First-principles data

Calculations on trigonal Al2Pd2MgCa (P-3m1, #164) with HSE06 hybrid DFT yield a calculated bandgap energy of 0.00 eV.